Computed values

- (100) Pd$_{13}$Si$_2$ surface (P$\bar{1}$), d$_{slab}$ = 9.7 Å: DFT-PBEsol work function Φ 4.80 eV